Simulation summary

We ran PBEsol+DMFT at 600 K on MnB2O4 (P21) (double counting: following, kelvin: 600) and found that its percentage of magnetic-ion-derived states at the poorer edge of the DMFT gap E_g, reported as 0 if E_g is zero or set by a wide band is 61 % and its average long-lived magnetic moment of the Mn atoms from DMFT is 4.9 Bohr magnetons.

When Na2CuCoF6 (P2_1/c, no. 14) is calculated with DFT-r2SCAN, the calculated density is 4.14 g/cm³ and the formation energy ΔE_cp relative to the most competing phases is 13 meV per atom.

When BaGa2B2O7 (Cmcm) is calculated with DFT-HSE06, the magnetic moment is 0.00 Bohr magnetons per atom.

We ran DFT-HSE06 on RbLu2F7 (C2/m, no. 12) and found that its theoretical band-gap energy is 8.78 eV.